Computed values

## hydroxylated monoclinic ZrO2(-111), with 4.5 bridging OH per nm², surface O atom (bonded to 2 Zr; accepting an H bond from N; 0.4 Å below the adsorbate-free surface's top heavy atom) beside reacted Ta(NMe2)5 (turned into C10H31N5Ta (with H from the slab, on O)), coverage 0.75 per nm²
r2SCAN+rVV10 results
remark: other products may be lower
shortest O–Zr bond: 1.99 Å
longest O-Zr bond distance: 2.04 Å
H···A contact length of the accepted hydrogen bond (D = N): 1.74 Å